Simulation summary

[HSE06 hybrid DFT] Ta4CoP [I422, No. 97]: DOS within ~0.2 eV of EF = 0.223 states/eV per atom